Calculated properties

crystal & space group & case & theory & mean density of states in a window of roughly ±0.2 eV centred on E$_{F}$ [states/eV per atom] & maximum spin magnetic moment on a single atom [μ_B] \\
\hline
Co$_{2}$CuTi$_{3}$ & P4/mmm, No. 123 & (001)-plane biaxial strain: +3% & DFT-LDA & 1.166 & 0.000 \\